r2SCAN+D3(BJ) gives Cl_Se (site 3 of 3) in Se6 Sn2 Zr1 (P-3m1) (1 out of 24) a lattice constant a of 3.817 Å, a lattice constant c of 18.65 Å, a mean distance from the doped site to its 3 nearest neighbours of 2.789 Å and a change in volume per atom of 0.142 %.